DFT results

tetragonal SrTiO3, Cr substituting for Ti (CrTi), charge -1, spin 3/2, about C1 symmetry, nucleus: Ti with 6 O at 1.91 to 2.02 Å, 3.88 Å from the atom with the most spin, mean of 3 alike
functional: HSE06
remark: not checked against measurements; some of the distortion may be the host's own; its structure isn't quite that of the measured centre
⁴⁷Ti quadrupolar coupling constant: -6.94 MHz
quadrupole asymmetry parameter: 0.61